First-principles data

1. NaCl-type MnN: r2SCAN E_f -0.59 eV atom⁻¹
2. hexagonal Ni5Zn (space group P63/mcm): r2SCAN E_f -0.05 eV atom⁻¹
3. triclinic Sr3WTe5 (space group P-1): r2SCAN E_f -1.34 eV atom⁻¹
4. CdTeO2F2 (space group Cmcm): r2SCAN E_f -1.72 eV atom⁻¹
5. Y2Mo3N6 (space group Pbcn): r2SCAN E_f -1.22 eV atom⁻¹
6. CsSrI3 (space group Cmcm): r2SCAN E_f -1.92 eV atom⁻¹
7. monoclinic BaLa2Ga2As4 (space group P21/c): r2SCAN E_f -1.22 eV atom⁻¹
8. orthorhombic Mn3GeC (space group Cmcm): r2SCAN E_f -0.15 eV atom⁻¹
9. orthorhombic Ru2SiO7 (space group C2221): r²SCAN+rVV10 E_f -1.61 eV atom⁻¹
10. monoclinic Cs9(CN)2Cl7 (space group Cm): r2SCAN E_f -1.68 eV atom⁻¹
11. orthorhombic LaYGa2O6 (space group Fddd): r2SCAN E_f -2.97 eV atom⁻¹
12. Li4Co2(PO4)F5 (space group Cmc21): r²SCAN+U E_f -2.58 eV atom⁻¹
13. trigonal CoPt2Te4 (space group P-3m1): r²SCAN+rVV10 E_f -0.32 eV atom⁻¹
14. monoclinic Ru2VO6 (space group P21/c): r²SCAN+U E_f -1.68 eV atom⁻¹
15. WRe6C3N (space group P63mc): r2SCAN E_f -0.09 eV atom⁻¹
16. monoclinic SrCoO(AsO4) (space group C2/c): r²SCAN+U E_f -2.00 eV atom⁻¹
17. tetragonal Ti2Mo3Al5 (space group I-4): r2SCAN E_f -0.25 eV atom⁻¹
18. triclinic Ca2Ti5O12 (space group P-1): r2SCAN E_f -3.31 eV atom⁻¹
19. hexagonal TiNiSn (space group P63mc): r2SCAN E_f -0.51 eV atom⁻¹
20. monoclinic AgInZrTe4 (space group Cm): r²SCAN+rVV10 E_f -0.60 eV atom⁻¹
21. trigonal Sr3TaO5 (space group P-3): r2SCAN E_f -3.03 eV atom⁻¹
22. monoclinic NiP2Se7 (space group C2): r2SCAN E_f -0.10 eV atom⁻¹
23. HfTi8PbSi2C6 (space group P-3m1): r2SCAN E_f -0.87 eV atom⁻¹
24. orthorhombic SrZnO2 (space group Cmcm): r²SCAN+U E_f -2.25 eV atom⁻¹